formula	symmetry	system	functional	remark	result
AlRu	Pm-3m, No. 221	free-standing 0.63 nm thick (110) film, slab of 3 atomic layers, ordered Cl adlayer (7.9 atoms/nm²) on the top surface, 300 K, transport along [001]	RPBE on rescaled r²SCAN geometries	not checked against measurements; functionals differ widely on its moments; the adsorbed atoms are so close that they probably repel and overlap	conductance per unit width in the ballistic limit 7.38 G₀/nm; area-normalized ballistic conductance 0.893 ×10¹⁵ S/m²; conductance per unit cross section relative to bulk in the ballistic limit 0.719; conductivity normalised by its bulk value at the same constant τ 0.544; ballistic conductance normalised by that of the bare film for the same transport direction 0.885
IrAl	Pm-3m	free-standing 0.64 nm thick (110) film, 3 atomic layers, 300 K, current along [001]	r2SCAN	not checked against measurements	conductance per unit width in the ballistic limit 8.76 G₀/nm; area-normalized ballistic conductance 1.07 ×10¹⁵ S/m²; conductance per unit cross section relative to bulk in the ballistic limit 3.32; conductivity normalised by its bulk value at the same constant τ 2.82